{"compound": "stannite GaZn₂CuSe₄", "space_group": "I-42m", "system": "neutral Se vacancy defect", "method": "r2SCAN+rVV10", "M_tot(with vacancy) − M_tot(pristine) [μ_B]": 0.00}
{"compound": "alpha-NaFeO2-type HfSrN₂", "system": "neutral N vacancy defect", "method": "r2SCAN meta-GGA", "M_tot(with vacancy) − M_tot(pristine) [μ_B]": 0.00}
{"compound": "tetragonal NaSiBO₄", "space_group": "I-4", "system": "neutral Si vacancy defect", "method": "r2SCAN meta-GGA", "M_tot(with vacancy) − M_tot(pristine) [μ_B]": 0.00}
{"compound": "trigonal VO₄B", "space_group": "P3", "system": "neutral O vacancy defect", "method": "r2SCAN meta-GGA", "M_tot(with vacancy) − M_tot(pristine) [μ_B]": 2}
{"compound": "monoclinic NbTaPdS₆", "space_group": "Cm", "system": "neutral S vacancy defect", "method": "r2SCAN+rVV10", "M_tot(with vacancy) − M_tot(pristine) [μ_B]": 0.00}
{"compound": "hexagonal FeMnSr₂O₆", "space_group": "P6₃/mmc", "system": "neutral O vacancy defect", "method": "r2SCAN+U", "M_tot(with vacancy) − M_tot(pristine) [μ_B]": 1.31}
{"compound": "trigonal SnHfS₄", "space_group": "P-3m1", "system": "neutral S vacancy defect", "method": "r2SCAN+rVV10", "M_tot(with vacancy) − M_tot(pristine) [μ_B]": 0.00}
{"compound": "monoclinic Ge₂SiO₆", "space_group": "C2", "system": "neutral O vacancy defect", "method": "r2SCAN meta-GGA", "M_tot(with vacancy) − M_tot(pristine) [μ_B]": 0.00}
{"compound": "monoclinic Mn₈Sr₈O₂₁", "space_group": "P2/m", "system": "neutral O vacancy defect", "method": "r2SCAN+U", "M_tot(with vacancy) − M_tot(pristine) [μ_B]": 0.00}
{"compound": "monoclinic BaSi₇N₁₀", "space_group": "Pc", "system": "neutral Si vacancy defect", "method": "r2SCAN meta-GGA", "M_tot(with vacancy) − M_tot(pristine) [μ_B]": 0.00}
{"compound": "tetragonal Pt₃Ti", "space_group": "I4/mmm", "system": "neutral Ti vacancy defect", "method": "r2SCAN meta-GGA", "M_tot(with vacancy) − M_tot(pristine) [μ_B]": 0.00}
{"compound": "wolframite-type gallium tantalate", "system": "neutral O vacancy defect", "method": "r2SCAN meta-GGA", "M_tot(with vacancy) − M_tot(pristine) [μ_B]": 0.00}